Computed values

LAK with a full core hole on r2SCAN geometries predicts that an O atom (of a hydroxyl; neighbours Zn at 2.03 Å (which has 4 O), Zn at 2.08 Å (4 O), Zn at 2.10 Å (4 O); H at 0.966 Å; 0.97 Å from the defect) at interstitial H (charge +1; as a hydroxyl; nearest metals Zn at 2.7 Å, Zn at 2.7 Å, Zn at 2.7 Å, Zn at 3.5 Å and In at 3.8 Å) in amorphous InGaZnO₄ with a low mass density of 5.24 g cm⁻³ (broadening of 1 eV, energy axis shifted so the ZnO peak matches experiment) (remark: not checked against measurements; a learned potential made the glass) has an O K-edge absorption intensity at the top of peak 1 of 3 (as a cross section) of 1.53 Mb, an O K-edge XAS intensity at the top of peak 2 of 3 (as a cross section) of 0.50 Mb and an oxygen K-edge X-ray absorption cross section at peak 3 of 3 of 0.50 Mb.